Computed values

LiMnPt (space group No. 123) | r²SCAN | density 9.87 g/cm³ | energy above competing phases 96 meV/atom | cohesive energy 3.96 eV/atom | states at Fermi level 0.36 per eV per atom
YNi₂Au₃ (space group No. 20) | r²SCAN | density 13.35 g/cm³ | cohesive energy 4.43 eV/atom | states at Fermi level 0.289 per eV per atom
CrCoSi (space group No. 62), (013)-oriented surface | r²SCAN | surface energy 2.53 J/m2
MnScThO₅ (space group No. 107) | r2SCAN+U | density 6.98 g/cm³ | energy above competing phases 232 meV/atom
CrGe₄ (space group No. 164) | r²SCAN | largest atomic moment 2.81 μB
ordered In₀.₆Al₀.₄N (space group No. 160) | r²SCAN | volume 13.5 Å³/atom
CaFeMoO₄ (space group No. 26) | r2SCAN+U | bulk modulus 173 GPa
Lu₂MgSnO₆ (space group No. 14) | r²SCAN | density 8.42 g/cm³ | energy above competing phases 26 meV/atom | cohesive energy 6.14 eV/atom
GeTaWS₇ (space group No. 10) | PET-MAD, harmonic, on a structure that the potential relaxed and DFT didn't | lowest optical phonon at Γ (negative if imaginary) by a learned potential 2 cm⁻¹ | highest phonon at Γ without the LO shift by a learned potential 459 cm⁻¹ | lowest phonon among the waves that double the cell (negative if imaginary) by a learned potential 1 cm⁻¹ | most imaginary phonon (negative, or 0 if there is none) by a learned potential 0 cm⁻¹ | top of the phonon spectrum by a learned potential 461 cm⁻¹ | mean phonon frequency by a learned potential 245 cm⁻¹
RuSi₂O₇ (space group No. 14) | r2SCAN+rVV10 | volume 13.8 Å³/atom
Cr₃Mn₂ (space group No. 139), (118)-oriented surface | r2SCAN+rVV10 | surface energy 2.77 J/m2
Ba₃B₁₆O₈ (space group No. 5) | r²SCAN | net magnetic moment 0.00 μB/atom